Simulation summary

- Ta3Mo5 (P4mm): PET-MAD-S 1.6 (machine-learned potential) (remark: without LO-TO splitting) highest Γ-point phonon frequency 237 cm^-1
- CaScAu2Ga2 (P-3m1, #164), at p = 2 GPa: DFT-r2SCAN D(E) averaged from about 0.2 eV below to about 0.2 eV above EF 0.364 states/eV per atom